SnSSe, two-dimensional structure, on the lattice of WSSe by r²SCAN (remark: doubtful) => E_vac − EF 5.5 eV
FeGeSi (No. 65), -3% biaxial strain in the (001) plane, other dimensions held by PBEsol => computed bandgap energy 0.0 eV
Sc3InAl2N6 (P3m1) by PBEsol (remark: without LO-TO splitting) => highest optical phonon frequency at Γ 700 cm^-1
In4HfZrSi2O14 (Cm) by LDA => average volume per atom 13 A^3/atom
NiTi3Si4 (No. 26), -1% biaxial strain in the (001) plane by PET-MAD-S 1.6 (machine-learned potential) => ΔE vs. the undeformed cell 2.081 meV atom⁻¹, average in-plane stress (tensile positive) -2.368 GPa
ordered Mg0.5Zn0.5O (No. 8), +1% biaxial strain in the (010) plane by PBEsol => average electron effective mass 0.26 m_e
GaSe, sheet by HSE06@PBE => electron affinity (EA) 3.7 eV
Fe4Co3Ni (Cmmm) by r²SCAN => average DOS within approximately ±0.2 eV of the Fermi level 0.762 states/eV per atom, spin polarization P close to the Fermi level -65.60 %, max. atomic spin moment ms 3.052 μB
TaNbS5 (Imma) by MACE-MPA-0 (machine-learned potential) (remark: without LO-TO splitting) => highest optical phonon frequency at Γ 414 cm^-1
InAuO2 (No. 166), -3% uniaxial strain along [11-20] by PBEsol => average DOS within approximately ±0.2 eV of the Fermi level 0.146 states/eV per atom, ΔE vs. the undeformed cell 5.500 meV atom⁻¹, uniaxial stress σ (positive in tension) -3.801 GPa, mean carrier speed at the Fermi energy 2.311 10⁵ m/s
body-centered cubic lanthanum metal by CHGNet 0.3.0 (machine-learned potential) (remark: doubtful: the cell is unstable against strain in DFT) => isotropic shear modulus μ (Hill approximation) 6.85 GPa, E_VRH 18.12 GPa, Poisson's ratio (Hill) 0.323, longitudinal sound speed in the polycrystalline material 2.063 km s⁻¹, polycrystalline transverse sound velocity 1.055 km s⁻¹, θD from elastic constants 105.2 K; vs experiment: La (A3 (hexagonal), P63/mmc): Poisson's ratio = 0.288; La (P63/mmc): Young's modulus = 37.9 GPa, longitudinal speed of sound = 2.69 km/s; La (dhcp, P63/mmc): shear modulus = 14.9 GPa; La (double hcp (α), P63/mmc): Debye temperature = 142 K (0 K); La (α, P63/mmc): transverse speed of sound = 1540 m/s
ordered In0.375Al0.625N (No. 156), +0.75% shear strain between [1-100] and [0001] by PBEsol => reciprocal of the direction-averaged inverse hole effective mass 0.601 m_e, ΔE vs. the undeformed cell 0.146 meV atom⁻¹, τ_shear 0.498 GPa
CoNiAu2Sn4 (P2/m) by r²SCAN => smallest first-neighbour distance of gold 2.648 angstrom, longest Au–neighbour distance in the first coordination sphere 2.857 angstrom
ZnPb4SSe4 (I4mm) by rev-vdW-DF2 => enthalpy of formation -0.5 eV atom⁻¹
GeSnO3 (No. 38) by HSE06@PBE => computed bandgap energy 2.0 eV
Ti2HfBa3O9 (No. 35) by PBEsol => enthalpy of formation -3.3 eV atom⁻¹
SnSiO4 (Imm2) by HSEsol => computed Eg^dir 4.652 eV
BaPt2Te3 (P41212) by revPBE (remark: doubtful: it includes the strain energy of another functional's geometry) => enthalpy of formation -0.8 eV atom⁻¹
ordered Si0.5Ge2.5N4 (No. 9) by PBEsol => cell length a 8.162 angstrom, unit cell dimension b 14.06 angstrom, c-axis lattice parameter 5.899 angstrom, crystallographic density Dx 4.936 g cm⁻³, mean distance to the closest neighbouring atom 1.799 angstrom, conventional-cell β 90.11 degrees
ScSbSeTe2, sheet, +2.4% biaxial strain in its plane by PET-OMAD-S (machine-learned potential) => lowest q = 0 optical phonon frequency ν_opt (minus sign if imaginary) 43.89 cm^-1
GeSi3C3Sn (No. 6), +1.5% uniaxial strain along [001] by r²SCAN => average DOS within approximately ±0.4 eV of the Fermi level 0.082 states/eV per atom, ΔE vs. the undeformed cell 2.765 meV atom⁻¹, uniaxial stress σ (positive in tension) 4.208 GPa
SnFe3 (No. 225) by PBEsol => crystallographic density Dx 9.122 g cm⁻³, mean distance to the closest neighbouring atom 2.567 angstrom, cell length a 5.929 angstrom, average distance from the Fe site to its 8 nearest neighbors 2.567 angstrom
HfSiC2 (No. 156), +1% uniaxial strain along [0001] by PBEsol => computed bandgap energy 1.1 eV
ordered Ga0.8Al0.2As (No. 119) by HSEsol => computed bandgap energy 1.2 eV; vs experiment: Ga0.8Al0.2As (alloy, F-43m): band gap = 1.7 eV (film, host layers of quantum well solar cell)